[HSE06 ΔSCF] a-Al2O3/a-InGaZnO4 stack, Ga atom (bonded to 3 O at 1.83 to 1.98 Å and 1 N at 1.89 Å; bonded to the added N; 3.9 Å into the amorphous InGaZnO4 from the interface) at an O vacancy with added N (charge -1; 2.5 Å into the amorphous InGaZnO4 from the interface) in a stack (remark: atoms' shifts narrowly missed their lab check; one small model of the interface; includes a wider rearrangement of the stack): ΔBE(Ga 2p) vs. the interior mean of defect-free amorphous InGaZnO4 = -0.54 eV
[HSE06 ΔSCF on r²SCAN geometries] amorphous In-Ga-Zn oxide (In:Ga:Zn = 1:3:2), Ga atom (neighbours O at 1.81, 1.83 and 1.88 Å; H at 1.56 Å; nearest metal Ga at 3.02 Å; 1.56 Å from the defect) at an O vacancy holding one H (charge +1; as H on metal; the missing O was bonded to 2 Ga and 1 Zn; nearest metals Ga at 1.7 Å, Zn at 1.9 Å, Ga at 2.1 Å, Ga at 2.9 Å and In at 3.5 Å) (remark: not checked against measurements; a learned potential made the glass; without the cell's charged background, about 0.2 eV higher per unit of positive charge): Ga 2p chemical shift in binding energy, referenced to the average of all Ga sites in the defect-free film = -0.03 eV
[HSE06 ΔSCF on r²SCAN geometries] β-Ga2O3 (C2/m), Ti on Ga's site, charge +1, on the Ga site with 6 O at 1.94 to 2.08 Å, atom: Ga with 4 O at 1.82 to 1.87 Å, 3.3 Å from the defect (remark: such values missed their lab check, which had only other elements): Ga 2p binding energy shift with respect to the corresponding site in the pristine bulk = 0.50 eV, Ga 2p binding energy minus its site-averaged value in the defect-free lattice = 0.54 eV
[LAK ΔSCF on r²SCAN geometries] Ga-Zn-O in the amorphous phase (Ga:Zn at. ratio 2:1), Ga atom (with a share of the trapped electrons; neighbours O at 1.84, 1.89 and 2.01 Å; nearest metal Ga at 2.42 Å; 2.49 Å from the defect) at an O vacancy holding one H (charge -1; as H on metal; the missing O was bonded to 3 Ga; nearest metals Ga at 1.8 Å, Ga at 2.4 Å, Ga at 2.5 Å, Ga at 2.6 Å and Zn at 3.0 Å) (remark: not checked against measurements; a learned potential made the glass; metals trap two of the electrons, and in HSE06 such forms are almost never as stable as charge +1; without the cell's charged background, about 0.2 eV higher per unit of positive charge): Ga 2p chemical shift in binding energy, referenced to the average of all Ga sites in the defect-free film = -0.54 eV
[LAK ΔSCF on r²SCAN geometries] InGaZnO4 quenched into the amorphous state at 3 K ps⁻¹, Ga atom (neighbours O at 1.86, 1.86, 2.10 and 2.12 Å; H at 1.61 Å; nearest metal Zn at 3.09 Å; 1.5 Å from the defect) at an O vacancy holding one H (charge +1; as H on metal; the missing O was bonded to 1 In and 2 Ga; nearest metals Ga at 1.5 Å, Ga at 2.0 Å, In at 2.5 Å, In at 3.2 Å and Ga at 3.6 Å) (remark: not checked against measurements; a learned potential made the glass; includes a lasting rearrangement of the glass; without the cell's charged background, about 0.2 eV higher per unit of positive charge): Ga 2p chemical shift in binding energy, referenced to the average of all Ga sites in the defect-free film = 0.48 eV
[r²SCAN ΔSCF] In-Ga-O in the amorphous phase (In:Ga at. ratio 3:1), Ga atom (neighbours O at 1.79, 1.82 and 1.83 Å; H at 1.67 Å; nearest metal Ga at 3.06 Å; 1.67 Å from the defect) at an O vacancy holding one H (charge -1; as H on metal; the missing O was bonded to 2 In and 2 Ga; nearest metals Ga at 2.0 Å, In at 2.2 Å, In at 2.4 Å, Ga at 2.5 Å and Ga at 3.3 Å) (remark: not checked against measurements; a learned potential made the glass; it may ionize in a larger cell; metals trap two of the electrons, and in HSE06 such forms are almost never as stable as charge +1; includes a lasting rearrangement of the glass; without the cell's charged background, about 0.2 eV higher per unit of positive charge): Ga 2p chemical shift in binding energy, referenced to the average of all Ga sites in the defect-free film = -0.11 eV
[HSE06 ΔSCF] amorphous HfO2 on amorphous InGaZnO4, Ga atom (bonded to 4 O at 1.82 to 1.88 Å; 2.7 Å from the defect's centre; 5.8 Å into the amorphous InGaZnO4 from the interface) at an O vacancy (charge +2; 6.5 Å into the amorphous InGaZnO4 from the interface) in a stack (remark: atoms' shifts narrowly missed their lab check; one small model of the interface): ΔBE(Ga 2p) vs. the interior mean of defect-free amorphous InGaZnO4 = 0.86 eV
[r²SCAN ΔSCF on HSE06 geometries] pseudomorphic Al0.25Ga0.75N on GaN(0001), Ga atom (bonded to 4 N at 1.93 to 1.95 Å; 2.4 Å from the defect's centre; 6.1 Å into the GaN from the interface at the Ga face (0001) of GaN) at interstitial H (charge +1; 5.4 Å into the GaN from the interface at the N face (000-1) of GaN) in a stack (remark: atoms' shifts narrowly missed their lab check; one small model of the interface; the alloy is an ordered stand-in): EB(Ga 2p, with defect) − EB(Ga 2p, same atom without defect) = 0.39 eV
[r²SCAN ΔSCF] gallium nitride (GaN), complex of a P atom occupying a N lattice site and a P atom occupying a N lattice site (P_N–P_N), charge +2, atom: Ga with 2 N at 1.85 Å, 2 P at 2.26 Å and 1 Ga at 2.71 Å, 2.3 Å from the defect (remark: such values missed their lab check, which had only other elements): Ga 2p core-level shift relative to the perfect crystal = 1.30 eV, initial-state contribution to the Ga 2p core-level shift relative to the perfect crystal = 1.88 eV, screening contribution to the Ga 2p binding-energy shift with respect to the pristine crystal = -0.58 eV
[HSE06 ΔSCF on r²SCAN geometries] amorphous In-Ga-Zn oxide (In:Ga:Zn = 1:1:4), Ga atom (with a share of the trapped electrons; neighbours O at 1.88, 1.90 and 1.92 Å; nearest metal In at 2.58 Å; 1.55 Å from the defect) at an O vacancy holding one H (charge -1; as H on metal; the missing O was bonded to 1 In and 3 Zn; nearest metals Ga at 1.5 Å, In at 1.8 Å, Zn at 2.5 Å, Zn at 2.6 Å and Zn at 3.3 Å) (remark: not checked against measurements; a learned potential made the glass; metals trap two of the electrons, and in HSE06 such forms are almost never as stable as charge +1; without the cell's charged background, about 0.2 eV higher per unit of positive charge): Ga 2p chemical shift in binding energy, referenced to the average of all Ga sites in the defect-free film = -0.30 eV
[HSE06 ΔSCF on r²SCAN geometries] amorphous In-Ga-Zn oxide (In:Ga:Zn = 3:1:2), Ga atom (neighbours O at 1.80, 1.84, 1.85 and 1.87 Å; nearest metal Zn at 2.87 Å), defect-free, quenched sample 3 (remark: not checked against measurements; a learned potential made the glass): Ga 2p chemical shift in binding energy, referenced to the average of all Ga sites in the defect-free film = -0.27 eV
[r²SCAN ΔSCF on HSE06 geometries] HfO2/Ga-terminated GaAs(001), Ga atom (bonded to 4 As at 2.44 to 2.48 Å; 6.2 Å into the GaAs from the interface) in a stack (remark: atoms' shifts narrowly missed their lab check; one small model of the interface): ΔBE(Ga 2p) vs. the GaAs interior mean = 0.01 eV
[HSE06 ΔSCF on r²SCAN geometries] amorphous In-Ga-Zn-O (In:Ga:Zn = 4:2:3), Ga atom (neighbours O at 1.83, 1.84 and 1.87 Å; H at 1.64 Å; nearest metal Ga at 3.18 Å; 1.64 Å from the defect) at an O vacancy holding one H (charge +1; as H on metal; the missing O was bonded to 2 In and 2 Ga; nearest metals Ga at 1.8 Å, Ga at 2.1 Å, In at 2.5 Å, In at 2.5 Å and Zn at 3.2 Å) (remark: not checked against measurements; a learned potential made the glass; without the cell's charged background, about 0.2 eV higher per unit of positive charge): Ga 2p chemical shift in binding energy, referenced to the average of all Ga sites in the defect-free film = 0.24 eV
[HSE06 ΔSCF on r²SCAN geometries] amorphous In-Ga-Zn-O (In:Ga:Zn = 2:2:1), metal with a share of the trapped electrons at interstitial H (charge -1; with two electrons trapped on metals) (remark: not checked against measurements; a learned potential made the glass; without the cell's charged background, about 0.2 eV higher per unit of positive charge; some sites may ionize in a larger cell; some sites aren't minima in HSE06; some sites include a lasting rearrangement of the glass; most sites are probably less stable than at charge +1): Ga 2p XPS binding-energy shift from the element's average in the defect-free film (mean over 10 Ga-occupied sites) = -0.61 eV, lower end of the range of Ga 2p binding-energy shifts ΔEb at 10 Ga sites (zero at the Ga mean of the film without defects) = -0.83 eV, highest Ga 2p core-level shift among 10 Ga sites, relative to the mean Ga 2p binding energy of the defect-free film = -0.42 eV, In 3d XPS binding-energy shift from the element's average in the defect-free film (mean over 39 In-occupied sites) = -0.44 eV, lower end of the range of In 3d binding-energy shifts ΔEb at 39 In sites (zero at the In mean of the film without defects) = -1.06 eV, highest In 3d core-level shift among 39 In sites, relative to the mean In 3d binding energy of the defect-free film = 0.03 eV
[r²SCAN ΔSCF] amorphous In-Ga-Zn-O (In:Ga:Zn = 1:2:1), Ga atom (neighbours O at 1.83, 1.87, 1.99 and 2.12 Å; H at 1.65 Å; nearest metal Zn at 2.72 Å; 1.65 Å from the defect) at interstitial H (charge -1; as H on metal; nearest metals Ga at 1.7 Å, In at 2.1 Å, In at 2.4 Å, Zn at 2.8 Å and In at 3.0 Å) (remark: not checked against measurements; a learned potential made the glass; usually not the lowest form at this charge; includes a lasting rearrangement of the glass; without the cell's charged background, about 0.2 eV higher per unit of positive charge): Ga 2p chemical shift in binding energy, referenced to the average of all Ga sites in the defect-free film = -0.36 eV
[HSE06 ΔSCF on r²SCAN geometries] In-Ga-O in the amorphous phase (In:Ga at. ratio 1:1), Ga atom (with a share of the trapped electrons; neighbours O at 1.84, 1.94, 2.04 and 2.12 Å; nearest metal In at 2.76 Å; 1.73 Å from the defect) at an O vacancy (charge 0; the missing O was bonded to 3 In and 1 Ga; nearest metals Ga at 1.7 Å, In at 2.0 Å, In at 2.5 Å, In at 2.7 Å and In at 3.2 Å) (remark: not checked against measurements; a learned potential made the glass; it may ionize in a larger cell): Ga 2p chemical shift in binding energy, referenced to the average of all Ga sites in the defect-free film = -1.00 eV
[LAK ΔSCF on r²SCAN geometries] amorphous Ga-Zn oxide (Ga:Zn = 1:1), Ga atom (with a share of the trapped electrons; neighbours O at 1.88, 1.92 and 2.00 Å; nearest metal Ga at 2.41 Å; 2.68 Å from the defect) at interstitial H (charge -1; as a hydroxyl; nearest metals Ga at 2.4 Å, Ga at 2.5 Å, Zn at 2.5 Å, Ga at 2.7 Å and Ga at 2.9 Å) (remark: not checked against measurements; a learned potential made the glass; metals trap two of the electrons, and in HSE06 such forms are almost never as stable as charge +1; includes a lasting rearrangement of the glass; without the cell's charged background, about 0.2 eV higher per unit of positive charge): Ga 2p chemical shift in binding energy, referenced to the average of all Ga sites in the defect-free film = -0.28 eV
[r²SCAN ΔSCF] amorphous In-Ga-Zn-O (In:Ga:Zn = 2:1:2), Ga atom (with a share of the trapped electrons; neighbours O at 1.86, 1.89 and 1.94 Å; nearest metal In at 2.69 Å; 1.48 Å from the defect) at an O vacancy holding one H (charge -1; as H on metal; the missing O was bonded to 1 In, 1 Ga and 2 Zn; nearest metals Ga at 1.5 Å, In at 1.9 Å, Zn at 2.2 Å, In at 3.0 Å and In at 3.6 Å) (remark: not checked against measurements; a learned potential made the glass; metals trap two of the electrons, and in HSE06 such forms are almost never as stable as charge +1; without the cell's charged background, about 0.2 eV higher per unit of positive charge): Ga 2p chemical shift in binding energy, referenced to the average of all Ga sites in the defect-free film = -0.47 eV
[HSE06 ΔSCF on r²SCAN geometries] In-Ga-O in the amorphous phase (In:Ga at. ratio 1:5), Ga atom (neighbours O at 1.80, 1.93, 2.11 and 2.23 Å; H at 1.56 Å; nearest metal Ga at 2.89 Å; 1.56 Å from the defect) at interstitial H (charge -1; as H on metal; nearest metals Ga at 1.6 Å, Ga at 2.0 Å, Ga at 2.4 Å, In at 3.1 Å and Ga at 3.2 Å) (remark: not checked against measurements; a learned potential made the glass; usually not the lowest form at this charge; without the cell's charged background, about 0.2 eV higher per unit of positive charge): Ga 2p chemical shift in binding energy, referenced to the average of all Ga sites in the defect-free film = -0.30 eV
[r²SCAN ΔSCF] amorphous In-Ga-Zn-O (In:Ga:Zn = 4:1:1), Ga atom (with a share of the trapped electrons; neighbours O at 1.81, 1.87 and 1.93 Å; nearest metal In at 2.90 Å; 1.49 Å from the defect) at an O vacancy (charge 0; the missing O was bonded to 3 In and 1 Ga; nearest metals Ga at 1.5 Å, In at 1.8 Å, In at 2.3 Å, In at 2.8 Å and In at 3.8 Å) (remark: not checked against measurements; a learned potential made the glass): Ga 2p chemical shift in binding energy, referenced to the average of all Ga sites in the defect-free film = -0.24 eV
[r²SCAN ΔSCF] Ga-Zn-O in the amorphous phase (Ga:Zn at. ratio 1:5), Ga atom (with a share of the trapped electrons; neighbours O at 1.89, 1.90 and 1.96 Å; nearest metal Zn at 2.52 Å; 1.57 Å from the defect) at an O vacancy (charge 0; the missing O was bonded to 1 Ga and 2 Zn; nearest metals Ga at 1.6 Å, Zn at 1.7 Å, Zn at 2.4 Å, Zn at 2.8 Å and Zn at 2.8 Å) (remark: not checked against measurements; a learned potential made the glass): Ga 2p chemical shift in binding energy, referenced to the average of all Ga sites in the defect-free film = -0.80 eV
[HSE06 ΔSCF on r²SCAN geometries] amorphous In-Ga-Zn-O (In:Ga:Zn = 1:4:1), metal atom (of those within 4 Å) whose 1s level changes most at interstitial H (charge +1) (remark: not checked against measurements; a learned potential made the glass; without the cell's charged background, about 0.2 eV higher per unit of positive charge; some sites include a lasting rearrangement of the glass): Ga 2p XPS binding-energy shift from the element's average in the defect-free film (mean over 7 Ga-occupied sites) = 0.23 eV, lower end of the range of Ga 2p binding-energy shifts ΔEb at 7 Ga sites (zero at the Ga mean of the film without defects) = -0.07 eV, highest Ga 2p core-level shift among 7 Ga sites, relative to the mean Ga 2p binding energy of the defect-free film = 0.48 eV
[HSE06 ΔSCF on r²SCAN geometries] Ga-Zn-O in the amorphous phase (Ga:Zn at. ratio 5:1), Ga atom (neighbours O at 1.83, 1.85, 1.88 and 2.03 Å; nearest metal Ga at 3.01 Å; 2.77 Å from the defect) at an O vacancy (charge +2; the missing O was bonded to 3 Ga and 1 Zn; nearest metals Ga at 2.1 Å, Ga at 2.3 Å, Ga at 2.8 Å, Zn at 2.9 Å and Ga at 3.1 Å) (remark: not checked against measurements; a learned potential made the glass; includes a lasting rearrangement of the glass; without the cell's charged background, about 0.2 eV higher per unit of positive charge): Ga 2p chemical shift in binding energy, referenced to the average of all Ga sites in the defect-free film = 0.96 eV
[PBEsol ΔSCF on HSE06 geometries] Al2O3 on GaN(0001), Ga atom (bonded to 3 N at 1.99 to 2.03 Å and 1 Al at 2.69 Å; 1.6 Å from the defect's centre; 0.7 Å into the GaN from the interface at the Ga face (0001) of GaN) at an O vacancy (charge 0; 0.8 Å into the amorphous Al2O3 from the interface at the Ga face (0001) of GaN) in a stack (remark: atoms' shifts narrowly missed their lab check; one small model of the interface; the glass has partly ordered): EB(Ga 2p, with defect) − EB(Ga 2p, same atom without defect) = -0.44 eV, initial-state component of the Ga 2p CLS vs. the same atom in the defect-free cell = -0.01 eV, contribution of final-state screening to the gallium 2p XPS shift compared with the same atom without the defect = -0.43 eV